Q: What does DFT-PBEsol give for a fluorine-for-oxygen substitution (next to 1 Mo) in MoWO6 [P4mm, no. 99] (1 in 24)?
A: The lattice constant a is 5.323 angstrom, the length of lattice vector c is 3.917 angstrom, the mean nearest-neighbor distance dNN of the dopant site is 1.977 angstrom and the volumetric strain based on volume per atom is -0.477 %.

Task: estimate the DFT-PBE result for an aluminum-for-tin substitution in SnHfSi2O8 [I-4m2, no. 119] (1 in 4).
Answer: lattice constant a 6.556 angstrom, length of lattice vector c 6.076 angstrom, avg. dopant–NN distance (8 neighbors) 2.197 angstrom and volumetric strain based on volume per atom -1.227 %

Task: estimate the DFT-PBE result for MgSiN2 [R3m].
Answer: lattice constant a 3.098 angstrom, length of lattice vector c 15.98 angstrom, mass density 3.015 g/cm^3, average nearest-neighbor distance ⟨dNN⟩ 1.794 angstrom and shortest interatomic contact 1.645 angstrom
Experiment gives MgSiN2 (Pna21) a density of 3.12 g/cm³ (X-ray density, X-ray powder diffraction).

Q: What does DFT-r2SCAN give for GeSi3 [C2/m, no. 12]?
A: The lattice constant a is 7.770 angstrom, the length of lattice vector b is 7.772 angstrom, the length of lattice vector c is 6.727 angstrom, the mass density is 3.141 g/cm^3, the average nearest-neighbor distance ⟨dNN⟩ is 2.365 angstrom and the cell angle beta (conventional cell) is 125.2 degrees.

Task: estimate the DFT-PBE result for In3PSb2 [P3m1, no. 156].
Answer: lattice constant a 4.534 angstrom and length of lattice vector c 11.13 angstrom

Task: estimate the DFT-PBEsol result for an antimony-for-tellurium substitution in cadmium(II) telluride (CdTe) [Imm2, no. 44] (under +1% of biaxial strain in the (110) plane, 1 in 16).
Answer: lattice constant a 4.529 angstrom, length of lattice vector b 4.637 angstrom, length of lattice vector c 6.558 angstrom, avg. dopant–NN distance (4 neighbors) 2.745 angstrom and volumetric strain based on volume per atom -0.389 %

Task: estimate the r²SCAN+rVV10 result for SnGe4STe4 [R3m].
Answer: lattice constant a 4.154 angstrom and length of lattice vector c 53.76 angstrom

Task: estimate the DFT-PBEsol result for a boron-for-carbon substitution (site 1 of 7) in 21R-carborundum (14.3% B).
Answer: lattice constant a 3.089 angstrom, length of lattice vector c 54.14 angstrom, avg. dopant–NN distance (4 neighbors) 2.006 angstrom and volumetric strain based on volume per atom 2.875 %

Task: estimate the PBE+D3(BJ) result for Sn2S3Se [Pmc2_1, no. 26].
Answer: lattice constant a 3.712 angstrom, length of lattice vector b 6.421 angstrom and length of lattice vector c 11.80 angstrom

Task: estimate the r²SCAN+rVV10 result for Ge2Sb4SeTe7 [Cm, no. 8].
Answer: lattice constant a 27.93 angstrom, length of lattice vector b 4.214 angstrom, length of lattice vector c 7.288 angstrom, mass density 6.236 g/cm^3, average nearest-neighbor distance ⟨dNN⟩ 2.943 angstrom and cell angle beta (conventional cell) 94.92 degrees

Q: What does DFT-PBEsol give for In2BAs3 [Imm2, no. 44]?
A: The lattice constant a is 3.912 angstrom, the length of lattice vector b is 11.90 angstrom, the length of lattice vector c is 5.784 angstrom, the mass density is 5.738 g/cm^3, the average nearest-neighbor distance ⟨dNN⟩ is 2.272 angstrom and the shortest interatomic contact is 2.063 angstrom.

Q: What does r²SCAN+D3(BJ) give for a bismuth-for-selenium substitution (site 3 of 5) in Pt4Se5Te3 [P3m1, no. 156] (20% Bi)?
A: The lattice constant a is 3.910 angstrom, the length of lattice vector c is 20.45 angstrom, the avg. dopant–NN distance (3 neighbors) is 2.726 angstrom and the volumetric strain based on volume per atom is 1.648 %.

Task: estimate the DFT-PBEsol result for F substituting for N (next to 4 Ta and 2 W) in TaWN2 [Pmm2] (12.5% F).
Answer: lattice constant a 2.886 angstrom, length of lattice vector b 2.909 angstrom, length of lattice vector c 5.048 angstrom and volumetric strain based on volume per atom 2.550 %

Task: estimate the DFT-PBE result for Bi2CuZr6 [P-62m, no. 189].
Answer: lattice constant a 7.850 angstrom and length of lattice vector c 3.801 angstrom

Q: What does r²SCAN+D3(BJ) give for Bi3SbTe6 [R3m, no. 160]?
A: The lattice constant a is 4.366 angstrom and the length of lattice vector c is 62.46 angstrom.

Q: What does DFT-PBEsol give for a nanosheet of Bi2Sb2SeTe5?
A: The lattice constant a is 4.249 angstrom, the length of lattice vector b is 7.370 angstrom and the thickness d from the bottommost to the topmost atom is 7.463 angstrom.